With GGA-PBEsol, we obtain for Re randomly substituted for Al in Al3Sc (space group Pm-3m) (2.9 defects per 100 lattice sites, i.e. 4% of the Al sublattice) an rms displacement u_rms of atoms from their lattice sites of 0.06 Å and an ε_max, largest principal strain against the volume-matched perfect crystal, in any cell, ±2 pp of 0.3 %.
With GGA-PBEsol, we obtain for Mg randomly substituted for Al in CuAl2 (space group I4/mcm) (2.9 defects per 100 lattice sites, i.e. 4% of the Al sublattice) an rms displacement u_rms of atoms from their lattice sites of 0.05 Å and an ε_max, largest principal strain against the volume-matched perfect crystal, in any cell, ±2 pp of 0.8 %.
With GGA-PBEsol, we obtain for Ag randomly substituted for Ru in Ru (space group P63/mmc) (N_defects/N_sites = 6.2/100) an rms displacement u_rms of atoms from their lattice sites of 0.05 Å and an ε_max, largest principal strain against the volume-matched perfect crystal, in any cell, ±2 pp of 0.4 %.
Calculations on Cu randomly substituted for W in W (space group Im-3m) (N_defects/N_sites = 12.0/100) with GGA-PBEsol yield an rms displacement u_rms of atoms from their lattice sites of 0.05 Å and an ε_max, largest principal strain against the volume-matched perfect crystal, in any cell, ±2 pp of 0.3 %.
Calculations on chemical (antisite) disorder in CoAl (space group Pm-3m) (chemical long-range order 0.51 (1 ordered, 0 random), spin-polarized from a ferromagnetic start) with GGA-PBEsol (remark: a cell changed shape, which a film might not allow) yield an rms displacement u_rms of atoms from their lattice sites of 0.27 Å and an ε_max, largest principal strain against the volume-matched perfect crystal, in any cell, ±2 pp of 4.5 %.
Calculations on randomly distributed Co vacancies in Co2Si (space group Pnma) (starting from ferromagnetic order, with defects on 18% of cobalt positions, or 12.0 out of 100 sites in the crystal) with GGA-PBEsol (remark: a cell changed shape, which a film might not allow) yield an rms displacement u_rms of atoms from their lattice sites of 0.23 Å and an ε_max, largest principal strain against the volume-matched perfect crystal, in any cell, ±2 pp of 3.4 %.
Calculations on Sn randomly substituted for Si in CoSi2 (space group Fm-3m) (2.9 defects per 100 lattice sites, i.e. 4% of the Si sublattice) with GGA-PBEsol yield an rms displacement u_rms of atoms from their lattice sites of 0.06 Å and an ε_max, largest principal strain against the volume-matched perfect crystal, in any cell, ±2 pp of 0.4 %.
Calculations on Ar randomly substituted for Ir in Ir (space group Fm-3m) (N_defects/N_sites = 2.9/100) with GGA-PBEsol yield an rms displacement u_rms of atoms from their lattice sites of 0.05 Å and an ε_max, largest principal strain against the volume-matched perfect crystal, in any cell, ±2 pp of 0.1 %.
Calculations on Al randomly substituted for Si in NiSi2 (space group Fm-3m) (2.9 defects per 100 lattice sites, i.e. 4% of the Si sublattice) with GGA-PBEsol yield an rms displacement u_rms of atoms from their lattice sites of 0.03 Å and an ε_max, largest principal strain against the volume-matched perfect crystal, in any cell, ±2 pp of 0.5 %.